First-principles data

Ta₅Ge (space group Cmmm, No. 65) by LDA → density of states within about 0.4 eV of the Fermi level 0.820 states/eV per atom
Ta₄Nb₃V (space group P4/mmm, No. 123), Pb_Nb (14-fold site), 1 of 12 replaced by rev-vdW-DF2 → density of states within about 0.4 eV of the Fermi level 1.257 states/eV per atom
rock-salt indium phosphide (space group Fm-3m, No. 225), Ge_P, 1 of 16 replaced by r²SCAN+SOC → density of states within about 0.4 eV of the Fermi level 0.441 states/eV per atom
TiTaMo₂ (space group P4mm, No. 99) by r²SCAN+D3(BJ) → density of states within about 0.4 eV of the Fermi level 0.974 states/eV per atom
Cs2TiClBr5 (space group I4mm), (100) surface, 11.2 Å film by HISS+SOC → calculated band gap 3.14 eV
Ag₂Ge₄As₃P₃ (space group P1, No. 1) by SevenNet-0 (machine-learned potential) → energy of formation -0.01 eV/atom
Hg₃SSe₂ (space group Cmc2₁, No. 36) by r²SCAN → energy of formation -0.22 eV/atom
RbLuO₂ (space group P6₃/mmc, No. 194), (11-20) face, 5.1 Å thick film by r²SCAN → electron affinity 1.15 eV